DFT results

formula, space group, system, method, average nearest-neighbor distance ⟨dNN⟩ [Å], shortest Pt nearest-neighbour distance [Å], first-shell Pt bond distance (max.) [Å]
Pt₃Au₂, R3̄m, +4.5% shear strain between [11-20] and [0001], r2SCAN meta-GGA, 2.792, 2.763, 2.936